{"compound": "Ru(dmpd)2 adsorbed on Ru(0001) precovered with 5.0 H per nm²", "system": "1.59 nm² cell, dmpd: 2,4-dimethylpentadienyl", "method": "rev-vdW-DF2", "remark": "the search may have missed a lower arrangement of the layer", "shortest interfacial C–Ru bond, adsorbate C to surface Ru [Å]": 2.22, "maximum Ru-C bond length within the adsorbate [Å]": 2.49, "longest intra-adsorbate C-C bond length [Å]": 1.51, "internal Ru-H bond length of the adsorbate [Å]": 1.96, "internal C-H bond length of the adsorbate [Å]": 1.15}
{"compound": "bare W(110)", "system": "reaction MoO2Cl2 → MoOCl2* + O* at a full inhibitor layer of acetylacetone (enol) (bound by Hacac → C5H7O2* + ½ H2; 2.7 per nm²), 1.48 nm² cell", "method": "rev-vdW-DF2//r2SCAN+rVV10", "remark": "not checked against measurements; from a constrained structure, not a true saddle; the top may be a constrained point on the way into the layer", "apparent barrier (transition state vs. separated reactants) [eV]": -0.03, "transition-state destabilization by the inhibitor (positive if raised), inhibited minus uninhibited surface at their respective best sites [eV]": 4.34}
{"compound": "a 5-atom Ir cluster on monolayer WSe2", "system": "lowest flat-lying form", "method": "r2SCAN+rVV10", "minimum Ir-Ir interatomic distance in the cluster [Å]": 2.44, "shortest adsorbate–Se(surface) distance [Å]": 2.32, "Q_Bader of the cluster [e]": -0.17, "μ_spin(cluster), Hirshfeld [μB]": 4.4, "energy to detach the cluster from the support with its shape held frozen (positive if bound) [eV]": 3.73}
{"compound": "the reaction SiFCH3* → SiCH3* + F* on Si-terminated C54-TiSi2(111)", "method": "r2SCAN+rVV10//rev-vdW-DF2", "remark": "the same calculation in rev-vdW-DF2 missed its lab check", "ETS − EIS, with the adsorbed reactant as initial state [eV]": 0.88}
{"compound": "indium gallium oxide (amorphous, 2 In per 1 Ga)", "system": "Ga atom (bonded to 5 O; 3.88 Å from the defect) at interstitial H (charge -1; as a hydroxyl; nearest metals Ga at 2.3 Å, In at 2.6 Å, Ga at 2.7 Å, In at 3.0 Å and Ga at 3.5 Å)", "method": "LAK on r2SCAN geometries", "remark": "such values missed their lab check; a learned potential made the glass; it may ionize in a larger cell; metals trap two of the electrons, and in HSE06 such forms are almost never as stable as charge +1; includes a lasting rearrangement of the glass", "nuclear quadrupole coupling constant C_Q of ⁷¹Ga [MHz]": -24.5}
{"compound": "amorphous In2O3", "system": "In atom (with a share of the trapped electrons; neighbours O at 2.06, 2.06 and 2.09 Å; nearest metal In at 3.23 Å; 2.96 Å from the defect) at interstitial H (charge -1; as a hydroxyl; nearest metals In at 2.6 Å, In at 2.6 Å, In at 2.8 Å, In at 2.9 Å and In at 3.0 Å)", "method": "LAK on r2SCAN geometries", "remark": "such values missed their lab check, which had only other elements; a learned potential made the glass; it may ionize in a larger cell; metals trap two of the electrons, and in HSE06 such forms are almost never as stable as charge +1; includes a lasting rearrangement of the glass", "quadrupole coupling constant C_Q of ¹¹⁵In [MHz]": 230, "quadrupole asymmetry parameter η": 0.62}
{"compound": "bond scission of adsorbed COOH that gives CO* and OH* on the Si-terminated (10-12) surface of NbSi2", "method": "RPBE//rev-vdW-DF2", "remark": "not checked against measurements", "energy of reaction with all species adsorbed separately [eV]": -1.22}
{"compound": "CH3COOH adsorbed on bare Cu(100)", "system": "intact molecule, surface coverage 0.99 nm^-2", "method": "rev-vdW-DF2", "remark": "the same calculation in r2SCAN+rVV10 missed its lab check", "energy of adsorption, negative when adsorption is favorable [eV]": -0.58}
{"compound": "electron-induced dipolar dissociation of gaseous Si(CF3)F2 into F⁻ and Si(CF3)F⁺", "method": "ωB97M-V//ωB97X-D3(BJ)", "remark": "not checked against measurements", "thermochemical reaction threshold ΔE(0 K) [eV]": 11.19}
{"compound": "rhombohedral YOF", "space_group": "R-3m", "system": "C on F's site", "method": "r2SCAN", "remark": "the spin is unsure", "C site-projected magnetic moment inside the PAW augmentation sphere, defect charge +1 [μB]": 0.73, "C site-projected magnetic moment inside the PAW augmentation sphere, defect charge -1 [μB]": 0.78, "C site-projected magnetic moment inside the PAW augmentation sphere, defect charge -2 [μB]": 0.37}
{"compound": "a-InGaZnO4 cooled at a rate of 270 × 10¹² K/s", "system": "Ga atom (neighbours O at 1.80, 1.81, 1.87 and 1.88 Å; nearest metal Zn at 2.91 Å; 2.34 Å from the defect) at interstitial H (charge +1; as a hydroxyl; nearest metals Ga at 2.3 Å, Ga at 2.7 Å, Zn at 2.7 Å, In at 2.8 Å and Zn at 3.0 Å)", "method": "HSE06 ΔSCF on r2SCAN geometries", "remark": "not checked against measurements; a learned potential made the glass; without the cell's charged background, about 0.2 eV higher per unit of positive charge", "ΔBE(Ga 2p) relative to the Ga mean in the defect-free film [eV]": 0.44}
{"compound": "a 2-atom Rh cluster on α-cristobalite SiO2(101) with 4.9 Si-CH3 per nm²", "system": "lowest form found, unreacted with the surface", "method": "PBEsol", "remark": "the same calculation in r2SCAN+rVV10 missed its lab check; an atom lies within the surface; rests on an intact structure that is metastable against reacting with the surface", "energy gain per atom on clustering of isolated adatoms (positive if clustering is favourable) [eV]": 0.29, "ΔE for detaching one adatom to infinite separation on the surface [eV]": 0.57}
{"compound": "CH2NCH adsorbed on Al-terminated θ-CuAl2(001)", "method": "rev-vdW-DF2", "remark": "this method missed its lab check", "formation energy E_f with respect to gaseous CH4, NH3 and H2 [eV]": 2.04}
{"compound": "gas-phase ion-pair formation e⁻ + SiMe2F(NHSiMe3) → SiMe2F⁻ + NHSiMe3⁺ (rearranged) + e⁻", "method": "ωB97M-V//ωB97X-D3(BJ)", "remark": "not checked against measurements", "thermochemical reaction threshold ΔE(0 K) [eV]": 9.58}
{"compound": "reaction Ti(Cp)* → Ti(cyclo[CCHCHCHCH])* + H* on Si-terminated TiSi(210) (axes b < c < a)", "method": "optB88-vdW//rev-vdW-DF2", "remark": "this method puts whole depositions too far uphill", "energy of reaction with all species adsorbed separately [eV]": 0.31}
{"compound": "the transition state of the gas-phase insertion AlF3 + SiH2 → Al(SiH2F)F2", "system": "singlet path, step 2 of 2", "method": "ωB97X-D3(BJ)", "Al-F bond length (bond that breaks during the reaction) [Å]": 2.08, "Al-F Mayer bond order (bond broken by the reaction)": 0.33, "r(Al–Si) for the bond made in the reaction [Å]": 2.33, "Al–Si Mayer BO (bond made in the reaction)": 0.91, "r(Si–F) for the bond made in the reaction [Å]": 1.74, "Si–F Mayer BO (bond made in the reaction)": 0.72}